Computed values

formula & space group & system & method & remark & result \\
\hline
(11-20) Ag2Pd7 surface & No. 162 & 9.6 Å thick & DFT (r2SCAN) & doubtful & electronic DOS in a window of about ±0.2 eV centered on the Fermi energy 1.291 states/eV per atom \\
Al8Cu4La & No. 12 & Cd_{Al} (14-fold site), 1 out of 16 & r2SCAN+D4+SOC & - & electronic DOS in a window of about ±0.4 eV centered on the Fermi energy 0.246 states/eV per atom \\